When one impact of a neutral 14.3 eV Xe atom on bare (111) face of Pt (approach at 45° from perpendicular, extrapolated incoming path passing two first-layer Pt atoms at 1.08 and 1.87 Å, target temperature 0 K) is calculated with r2SCAN molecular dynamics (remark: not checked against measurements; one trajectory, not a mean), the outgoing kinetic energy of the scattered xenon projectile is 7.26 eV, the retained energy fraction of reflected Xe is 50.7 %, the off-normal exit angle of the reflected Xe projectile is 55 ° and the scattering angle θ of reflected xenon (from the direction of incidence) is 82 °.